DFT results

HISS run on Si dangling bond (backed by three N) with added Br near the interface of SiO2 on Si3N4, z = 2.0 Å into amorphous Si₃N₄, with z = 0 at interface 1 (remark: one site in one model; shallow levels aren't counted; a lower structure may be missing) finished: stable charge across the gap of amorphous Si3N4 = 0.00 e